Calculated properties

Q: What does DFT (r2SCAN) give for c-BP (element: P)?
A: The mean screening shift of P 2p3/2 is 0.98 eV.